At the r2SCAN+U level, Ni4CoGeO8 (F-43m) shows a theoretical smallest direct gap of 0.63 eV and a theoretical band gap in the presence of spin-orbit coupling of 0.40 eV.
At the HSE06 level, Mg4Se3S (R3m) shows a theoretical smallest direct gap of 3.69 eV and a theoretical band gap in the presence of spin-orbit coupling of 3.55 eV.